Computed values

Ga<sub>3</sub>N<sub>2</sub>Sb in R3 / PBEsol / heat of formation: -0.04 eV per atom